DFT results

We ran r2SCAN + Boltzmann transport with a constant relaxation time on La3Pt4 (space group R-3) (r2SCAN lattice parameters and atomic positions) (remark: this method missed its lab check on Hall coefficients for a constant mean free path; the mean Hall coefficient's sign depends on the scattering that is assumed) and found that its low-field Hall coefficient R0 for H ∥ a at T = 295 K is 2.15 ×10⁻¹⁰ m³/C, its low-field ordinary RH (295 K, H ∥ c) is 12.5 ×10⁻¹⁰ m³/C and its direction-averaged ordinary low-field Hall coefficient RH at 295 K (negative for electrons) is 5.59 ×10⁻¹⁰ m³/C.
When the first transition state in the aqueous cleavage of the Si-Si bond of SiF3-SiH3 (a cluster model of silicon) by HF (3 further explicit waters, etchant at 1 mol/L, associative path; at this point: Si-F forms and 2 H transfers) is calculated with B3LYP-D4/C-PCM, the Si–Si distance to the leaving group is 2.328 Å, the imaginary frequency magnitude is 90 cm⁻¹, the Si-F distance (forming bond) is 2.558 Å and the attack angle relative to the bond to the leaving group is 72 deg.
We ran r2SCAN+rVV10 on rescaled rev-vdW-DF2 geometries on Pt substituting for one Al atom at a depth of 2.4 Å in Al(111) (remark: the same calculation in rev-vdW-DF2 missed its lab check on pure metals) and found that its reaction energy ΔE for host + Pt(s) → Pt-substituted host + Al(s) is -1.90 eV.
When HF-induced Si–C bond scission in SiF3–CH3 (low-k OSG cluster model) in water (1 M etchant, 6 more waters treated explicitly, associative channel) is calculated with r2SCAN-D4/SMD//B3LYP-D4 (remark: this method missed its lab check), the free energy of the pre-reaction complex with respect to the isolated reactants at 25 °C is 27.1 kJ mol⁻¹, the ΔG‡(TS1) vs. separated reactants (Si–F formation + H transfer, 25 °C) is 38.2 kJ mol⁻¹, the Gibbs free energy of the first intermediate (adduct) relative to the separated reactants at 25 °C is 9.1 kJ mol⁻¹, the Gibbs free energy of TS2 (Si–O bond formation) relative to the separated reactants at 25 °C is 55.8 kJ mol⁻¹, the relative Gibbs energy of the adduct INT2 (25 °C, separated reactants as zero) is 38.3 kJ mol⁻¹ and the Gibbs energy of the third transition state relative to the separated reactants (Si-C breaks and H transfer, 25 °C) is 128.7 kJ/mol.